## Sc3TiAs4 [Pm-3m], compare: mixture
BEEF-vdW against the same mixture results
reaction energy for formation from competing phases with the BEEF-vdW functional: 48 meV per atom

## tetragonal Tb5Ni2Sb [I4/mcm], compare: mixture
BEEF-vdW against the same mixture results
reaction energy for formation from competing phases with the BEEF-vdW functional: 2 meV per atom

## tetragonal Ta2N3 [P-4m2], compare: mixture
BEEF-vdW against the same mixture results
reaction energy for formation from competing phases with the BEEF-vdW functional: 45 meV per atom